InGaZnO4 in the amorphous state, O atom (bonded to 1 In and 2 Ga; 2.78 Å from the defect) at an O vacancy (charge 0; the missing O was bonded to 1 Ga and 3 Zn; nearest metals Ga at 1.5 Å, Zn at 1.5 Å, Zn at 2.6 Å, Zn at 2.7 Å and Ga at 3.6 Å); HSE06 on r²SCAN geometries (remark: such values missed their lab check; a learned potential made the glass); C_Q(¹⁷O) 5.61 MHz
non-crystalline In–Ga–Zn oxide with [In]:[Ga]:[Zn] = 3:2:1, O atom (bonded to 3 In; 3.13 Å from the defect) at an O vacancy holding one H (charge -1; as H on metal; the missing O was bonded to 2 In, 1 Ga and 1 Zn; nearest metals Ga at 2.1 Å, In at 2.1 Å, Zn at 2.4 Å, In at 2.5 Å and In at 3.6 Å); HSE06 on r²SCAN geometries (remark: such values missed their lab check; a learned potential made the glass; metals trap two of the electrons, and in HSE06 such forms are almost never as stable as charge +1; includes a lasting rearrangement of the glass); C_Q(¹⁷O) 4.79 MHz
non-crystalline In–Ga–Zn oxide with [In]:[Ga]:[Zn] = 2:1:1, O atom (bonded to 3 In and 1 Zn at 1.99 to 2.34 Å), quenched, defect-free, sample ID 7; r2SCAN meta-GGA (remark: such values missed their lab check; a learned potential made the glass); C_Q(¹⁷O) 3.38 MHz; asymmetry parameter of the nuclear quadrupole interaction 0.34
amorphous In-Ga-Zn oxide (In:Ga:Zn = 2:2:1), O atom (bonded to 1 In, 1 Ga and 1 Zn; 2.85 Å from the defect) at interstitial H (charge -1; as H on metal; nearest metals Ga at 1.7 Å, Zn at 1.7 Å, In at 3.0 Å, Ga at 3.0 Å and In at 3.2 Å); HSE06 on r²SCAN geometries (remark: such values missed their lab check; a learned potential made the glass; usually not the lowest form at this charge; includes a lasting rearrangement of the glass; the sign means little, as η is near 1); C_Q(¹⁷O) -5.12 MHz
non-crystalline In–Ga–Zn oxide with [In]:[Ga]:[Zn] = 2:3:1, O atom (bonded to 2 Ga and 1 Zn; 2.72 Å from the defect) at an O vacancy holding two H (charge 0; as two H on metals; the missing O was bonded to 1 In and 2 Ga; nearest metals Ga at 1.8 Å, In at 2.1 Å, Ga at 2.5 Å, Zn at 3.3 Å and Ga at 3.4 Å); LAK on r²SCAN geometries (remark: such values missed their lab check; a learned potential made the glass); C_Q(¹⁷O) 5.21 MHz
non-crystalline In–Ga–Zn oxide with [In]:[Ga]:[Zn] = 5:1:3, O atom (bonded to 3 In and 1 Zn at 2.09 to 2.38 Å), quenched, defect-free, sample ID 3; LAK on r²SCAN geometries (remark: such values missed their lab check; a learned potential made the glass); C_Q(¹⁷O) -0.92 MHz
non-crystalline In–Ga–Zn oxide with [In]:[Ga]:[Zn] = 1:1:2, O atom (bonded to 1 In, 1 Ga and 2 Zn at 1.85 to 2.32 Å), quenched, defect-free, sample ID 4; r²SCAN with semicore states (remark: such values missed their lab check; a learned potential made the glass; the sign means little, as η is near 1); C_Q(¹⁷O) -2.99 MHz
amorphous In-Ga-Zn oxide (In:Ga:Zn = 1:3:2), O atom (bonded to 1 In, 2 Ga and 1 Zn; 3.22 Å from the defect) at interstitial H (charge -1; as H on metal; nearest metals Zn at 1.9 Å, In at 1.9 Å, Ga at 2.6 Å, In at 2.8 Å and Zn at 2.8 Å); HSE06 on r²SCAN geometries (remark: such values missed their lab check; a learned potential made the glass; usually not the lowest form at this charge; includes a lasting rearrangement of the glass); C_Q(¹⁷O) -2.01 MHz
a-Ga-Zn-O (cation ratio Ga:Zn = 5:1), O atom (bonded to 3 Ga; 3.84 Å from the defect) at an O vacancy (charge 0; the missing O was bonded to 2 Ga and 2 Zn; nearest metals Ga at 1.5 Å, Ga at 1.7 Å, Zn at 2.5 Å, Zn at 2.6 Å and Ga at 3.3 Å); HSE06 on r²SCAN geometries (remark: such values missed their lab check; a learned potential made the glass); C_Q(¹⁷O) -5.83 MHz
a-In-Ga-O (cation ratio In:Ga = 1:1), O atom (neighbours Ga at 1.88 Å (which has 3 O), In at 2.12 Å (6 O), In at 2.17 Å (6 O); 3.1 Å from the defect) at an O vacancy (charge 0; the missing O was bonded to 1 In and 2 Ga; nearest metals Ga at 1.5 Å, Ga at 1.6 Å, In at 2.3 Å, In at 3.5 Å and Ga at 3.6 Å); r2SCAN meta-GGA (remark: such values missed their lab check; a learned potential made the glass; includes a lasting rearrangement of the glass); C_Q(¹⁷O) 5.05 MHz; asymmetry parameter of the nuclear quadrupole interaction 0.73
amorphous In-Zn oxide (In:Zn = 5:1), O atom (bonded to 2 In and 1 Zn; to 3 In and 1 Zn without the defect; 2.82 Å from the defect) at interstitial H (charge -1; as H on metal; nearest metals Zn at 1.6 Å, In at 1.9 Å, In at 2.9 Å, Zn at 3.1 Å and In at 3.5 Å); r2SCAN meta-GGA (remark: such values missed their lab check; a learned potential made the glass; usually not the lowest form at this charge); C_Q(¹⁷O) 3.74 MHz; asymmetry parameter of the nuclear quadrupole interaction 0.68
non-crystalline In–Ga–Zn oxide with [In]:[Ga]:[Zn] = 4:2:3, O atom (bonded to 2 In, 1 Ga and 1 Zn; 2.27 Å from the defect) at an O vacancy (charge +2; the missing O was bonded to 2 In, 1 Ga and 1 Zn; nearest metals Zn at 2.0 Å, In at 2.2 Å, Ga at 2.3 Å, In at 2.6 Å and Zn at 3.1 Å); LAK on r²SCAN geometries (remark: such values missed their lab check; a learned potential made the glass); C_Q(¹⁷O) 3.01 MHz
a-Ga-Zn-O (cation ratio Ga:Zn = 1:5), O atom (bonded to 2 Ga and 1 Zn; 2.94 Å from the defect) at an O vacancy holding two H (charge 0; as two H on metals; the missing O was bonded to 2 Ga and 1 Zn; nearest metals Ga at 1.7 Å, Zn at 1.9 Å, Ga at 2.9 Å, Zn at 3.4 Å and Zn at 3.6 Å); HSE06 on r²SCAN geometries (remark: such values missed their lab check; a learned potential made the glass; includes a lasting rearrangement of the glass); C_Q(¹⁷O) 5.16 MHz
non-crystalline In–Ga–Zn oxide with [In]:[Ga]:[Zn] = 3:1:1, O atom (bonded to 3 In and 1 Ga; 2.81 Å from the defect) at an O vacancy holding one H (charge +1; as H on metal; the missing O was bonded to 2 In and 2 Zn; nearest metals Zn at 1.8 Å, In at 2.2 Å, Zn at 2.6 Å, In at 3.1 Å and Ga at 3.1 Å); HSE06 on r²SCAN geometries (remark: such values missed their lab check; a learned potential made the glass); C_Q(¹⁷O) 2.10 MHz
non-crystalline In–Ga–Zn oxide with [In]:[Ga]:[Zn] = 2:1:2, O atom (bonded to 1 In, 1 Ga and 2 Zn at 1.93 to 2.22 Å), quenched, defect-free, sample ID 2; r²SCAN with semicore states (remark: such values missed their lab check; a learned potential made the glass); C_Q(¹⁷O) 3.50 MHz
non-crystalline In–Ga–Zn oxide with [In]:[Ga]:[Zn] = 4:1:1, O atom (bonded to 4 In; to 3 In without the defect; 2.35 Å from the defect) at interstitial H (charge -1; as a hydroxyl; nearest metals In at 2.4 Å, In at 2.5 Å, In at 2.8 Å, In at 2.9 Å and In at 2.9 Å); HSE06 on r²SCAN geometries (remark: such values missed their lab check; a learned potential made the glass; it may ionize in a larger cell; metals trap two of the electrons, and in HSE06 such forms are almost never as stable as charge +1; includes a lasting rearrangement of the glass); C_Q(¹⁷O) -1.16 MHz